Simulation summary

Compound & Space group & Case & Method & Remark & Result \\
\hline
4H-SiC & - & Ge dopant on a C site, polytype 4H, site C_h, charge state 0, N$_{def}$ = 1E20 cm^-3 & r2SCAN + T-matrix and Boltzmann transport & this method missed its lab check & mean defect-induced phonon scattering rate at 2 THz 0.52 ns⁻¹; mean defect-induced phonon scattering rate at 3 THz 4.0 ns⁻¹; mean defect-induced phonon scattering rate at 4 THz 28 ns⁻¹; mean defect-induced phonon scattering rate at 6 THz 270 ns⁻¹; mean defect-induced phonon scattering rate at 8 THz 100 ns⁻¹; mean defect-induced phonon scattering rate at 12 THz 93 ns⁻¹ \\
Mo(CO)₂(NO)(ads) → Mo(CO)₂(ads) + NO(ads) on Mo(111) & - & - & harmonic transition-state theory on optB88-vdW//rev-vdW-DF2 & the same calculation in rev-vdW-DF2 missed its lab check on barriers & log10(k$_f$/s⁻¹) at 200 °C 9.3; log10(k$_f$/s⁻¹) at 300 °C 9.9; log10(k$_f$/s⁻¹) at 400 °C 10.4; log10(k$_{rev}$/s⁻¹) at 300 °C, per site at unit coverages 11.1 \\
a-In–Ga–Zn–O with cation ratio In:Ga:Zn = 10:1:1 & - & O atom (bonded to 3 In; 3.83 Å from the defect) at interstitial H (charge +1; as a hydroxyl; nearest metals In at 2.6 Å, In at 2.7 Å, In at 2.7 Å, Ga at 2.9 Å and In at 3.0 Å) & HSE06 on r2SCAN geometries & such values missed their lab check; a learned potential made the glass & NQCC C_Q for ¹⁷O 2.42 MHz \\
amorphous SiO2 with 4.1 OH per nm² & - & reaction O-H* + Mo(NtBu)2(NMe2)2 → O-Mo(NtBu)2(NMe2)* + HNMe2 (Mo(NtBu)2(NMe2)2 = bis(tert-butylimido)bis(dimethylamido)molybdenum) at a full inhibitor layer of acetic acid (bound by AcOH + OH* → C2H3O2* + H2O; 3.4 per nm²), less one molecule per cell,, 1.45 nm² cell & ωB97M-V//r2SCAN+rVV10 & not checked against measurements; one patch of a glass that a learned potential made; the slab has a lower form & final-state energy with products adsorbed, relative to reactants at infinite separation -1.60 eV \\
B-Nb$_2$O$_5$ & - & Ru dopant on a Nb site & DD-RSH-CAM & - & nearest-neighbour Ru–O distance, charge state +3 1.66 Å; off-center displacement of Ru (charge state +3) 0.23 Å; nearest-neighbour Ru–O distance, charge state +2 1.80 Å; off-center displacement of Ru (charge state +2) 0.30 Å; nearest-neighbour Ru–O distance, charge state +1 1.85 Å; off-center displacement of Ru (charge state +1) 0.21 Å \\
B at the coherent Rh(111)/Ru(0001) interface & - & 0.75 nm² of interface per solute atom, supercell with 1:1 surface cells, rotation angle 0°, in-plane strains in Ru of -0.6% and -0.6% & r2SCAN & not checked against measurements; an idealized interface, with no sites tried inside the Ru & E$_{seg}$ at the most stable segregation site, relative to an interstitial site in bulk Rh (negative if bound) -0.07 eV \\
polar orthorhombic (Pca21) ZrO2 with Mg on 3.12% of the cation sites and compensating vacancies on 1.56% of the O sites & - & (001) film at 0% biaxial strain, one quasi-random Zr31MgO63 cell, uniform polarization reversal with the polar and spacer layers swapping roles & r2SCAN & not checked against measurements & energy barrier for polarization reversal 38.2 meV per formula unit; ΔE(reversed − initial), same dopant site occupancy 18.2 meV per formula unit; half of the polarisation reversal 2P_s along the c-axis 47.5 μC/cm2 \\
Ba3Ge2N2 & P21/m & r2SCAN structure, axes b < a < c & LAK & without dispersion, so weakly bound layers or chains may lie too far apart & resistivity scaling figure of merit ρλ (constant-λ approximation, from orientation-averaged σ) 56.7 ×10⁻¹⁶ Ω m² \\
elementary step CH$_3$CH* + * → CH$_3$C* + H* on Cu(111) & - & - & optB88-vdW//rev-vdW-DF2 & the same calculation in rev-vdW-DF2 missed its lab check & transition-state energy relative to the adsorbed reactant 0.80 eV \\
regular network In-O bond near the interface of a-InGaZn$_4$O$_7$ with an a-Al$_2$O$_3$ overlayer & - & 2.0 Å into the amorphous InGaZn4O7 from interface 2, total charge 0, reaction: among the atoms of In-O + HF, a step that breaks In-O, Zn-F, Zn-O, Zn-O, O-H and Al-O and forms In-F, Zn-O, Zn-O, Zn-F, O-Al, Al-O and O-H & r2SCAN & one path at one site in one model; a more direct path may be much lower; not checked against measurements & ΔE$_{TS}$ vs. neutral site + HF(g) 0.31 eV \\
a-InGaZnO$_4$ (cooling rate 270 K/ps) & - & O atom (neighbours Ga at 1.84 Å (which has 3 O), Ga at 1.89 Å (4 O), In at 2.19 Å (5 O); 2.79 Å from the defect) at an O vacancy (charge +1; the missing O was bonded to 1 In, 1 Ga and 2 Zn; nearest metals Ga at 1.8 Å, In at 2.1 Å, Zn at 2.3 Å, Zn at 2.5 Å and In at 3.6 Å) & r2SCAN & a learned potential made the glass; this form is never the stable one in HSE06 & site-projected s spin magnetisation (PAW sphere) 0.007 electrons; p-electron spin moment of the atom within its PAW sphere 0.043 electrons \\
interstitial H in amorphous In-Ga-Zn oxide (In:Ga:Zn = 1:1:4) & - & mean over samples, Fermi level at the conduction band minimum, against ½H2 & r2SCAN & a learned potential made the glass; not checked against measurements & minimum formation energy among the sites for charge +1 -1.13 eV; E$_{form}$ at the most stable site (q = -1, hydride only for q = -1) 0.78 eV \\